DFT results

[PBEsol] Ti2TaNbRu4 (space group P4/mmm), substitutional Bi on the Ta site (Bi_{Ta}), substituted fraction x = 1/4 (remark: doubtful): density of states within about 0.4 eV of the Fermi level = 0.773 states/eV per atom
[LDA] Ge3Si(10-10) surface (space group P63mc), 7.0 Å thick hydrogen-passivated film: ionization potential = 4.70 eV
[LDA] MoTe2 (molybdenum ditelluride) (space group P21/m), two-dimensional structure, layer count 2: density of states within about 0.2 eV of the Fermi level = 0.324 states/eV per atom
[PBE+D3(BJ)] GeAsSe, neutral missing As atom (v_{As}) in a sheet, supercell size: 24 atoms: calculated widest gap near the Fermi level = 0.771 eV, calculated gap between filled and empty levels = 0.000 eV
[PBE] In3Al2As2Sb3 (space group Imm2): lattice constant a = 4.435 Å, lattice constant b = 4.457 Å, lattice constant c = 31.43 Å, density = 4.883 g/cm³, mean distance to the nearest neighbour = 2.671 Å, shortest distance between two atoms = 2.568 Å
[r²SCAN] Cd2PI(11-20) surface (space group P3m1), 8.7 Å thick layer: mean distance to the nearest neighbour = 2.579 Å, distance between the film's outermost nuclei = 7.285 Å, shortest distance between two atoms = 2.434 Å
[PBEsol] NaTaO3 (sodium tantalate) (space group Cmcm), (100)-oriented surface, 7.2 Å thick layer (remark: doubtful: it includes the strain energy of another functional's geometry): surface energy = 0.30 J/m²
[PBEsol] Cu3Ti-type Cu3Sn(100) surface, 6.4 Å thick layer: mean distance to the nearest neighbour = 2.603 Å, distance between the film's outermost nuclei = 4.734 Å, shortest distance between two atoms = 2.525 Å
[PBE] Hg3Zn2Se2Te3(11-20) surface (space group R3m), 8.9 Å thick layer: ionization potential = 5.22 eV
[MACE-MPA-0 (machine-learned potential)] Ti6CN5 (space group P2/m), neutral missing Ti atom (v_{Ti}) (site 3 of 4), 24-atom cell, chemical potentials of the pure elements: defect formation energy = 4.66 eV
[r²SCAN] cubic strontium fluoride(110) surface, 12.2 Å thick layer: mean distance to the nearest neighbour = 2.460 Å, distance between the film's outermost nuclei = 10.23 Å, shortest distance between two atoms = 2.411 Å
[PBEsol] Hf2ZrTiO8 (space group Pm), neutral O vacancy (next to 2 Hf and 1 Zr), 24-atom cell, from the pure elements (remark: doubtful: it includes the strain energy of another functional's geometry): defect formation energy = 6.18 eV